Compound & System & Theory & Remark & Vertical emission energy for radiative electron capture at charge state -1 [eV] & Vertical absorption energy for exciting an electron from the defect at charge -2 to the conduction band [eV] & Photon energy of vertical emission on hole capture at charge -2, if radiative [eV] & Franck-Condon photoionization energy for hole release from charge -1 [eV] \\
\hline
4H-SiC & vanadium substitutional on Si paired with a Sc substitutional on Si, Si_k–Si_k site pair, M(q = -1) = 1 μ_B, M(q = -2) = 2 μ_B & HISS & the pair isn't bound at some charges; such values missed their lab check & 0.47 & 1.42 & 2.26 & 3.21 \\